Computed values

triclinic Li18Cd11In2Sn9S39 in P1 was studied in r²SCAN, where its density equals 3.55 g/cm³, its energy above competing phases equals 21 meV/atom and its cohesive energy equals 3.38 eV/atom.

Within r²SCAN, BeSiP2 in Cmmm is found to have a density of 2.35 g/cm³, an energy above competing phases of 97 meV/atom and a cohesive energy of 4.17 eV/atom.

Within r²SCAN, trigonal SnTaS4(01-13) surface in P3m1 is found to have a surface energy of 0.32 J/m².

rhombohedral H7Si14C14O3 in R-3 was studied in r2SCAN+rVV10 (remark: no self-trapped carrier was found), where its hole self-trapping energy equals 0.00 eV.

Within HSE, orthorhombic Y2ThGeSi4 in Amm2 is found to have a formation energy of -0.70 eV per atom.

monoclinic V3(PO4)2 (vanadium(II) phosphate) in P21/c was studied in r2SCAN+U, where its volume equals 11.6 Å³ per atom.

Within QSGW with the vertex, rhombohedral Zn2TeSe in R3m is found to have a band gap by QSGW with the vertex of 1.99 eV and a least direct gap by QSGW with the vertex of 1.99 eV. In the lab, ZnSe0.5Te0.5 (alloy, F-43m) shows a band gap of 2.3 eV.

trigonal NaY2BiS2 in P-3m1 was studied in r²SCAN, where its density equals 5.11 g/cm³, its energy above competing phases equals 64 meV/atom and its cohesive energy equals 4.66 eV/atom.

InTaO3 in C2/m was studied in r²SCAN, where its formation energy equals -2.42 eV per atom.

orthorhombic BeGaSiN3 in C222 was studied in r²SCAN, where its formation energy equals -1.10 eV per atom.

orthorhombic Li23N8H(010) surface in Pmn21 was studied in r²SCAN, where its surface energy equals 0.76 J/m².

Within r²SCAN, TiReC2 in P63/mmc is found to have a formation energy of -0.32 eV per atom.

rhombohedral In9S8 in R3m was studied in r2SCAN+rVV10, where its volume equals 29.3 Å³ per atom.

orthorhombic Co6GeSi in Pmmn (double counting: fixed, kelvin: 600) was studied in r2SCAN+DMFT at 600 K with a fixed double counting, where its magnetic ions' share of the states at the poorer edge of the gap by DMFT, taken as 0 if there is no gap or a wide band sets it equals 0.00 %.

Within r²SCAN, hexagonal Ti20Ga9Sn6 in P63/mcm is found to have a volume of 17.2 Å³ per atom.

Within r2SCAN+rVV10, trigonal K2CaMg5Sn4Sb6O30 in P3 is found to have a formation energy of -2.12 eV per atom.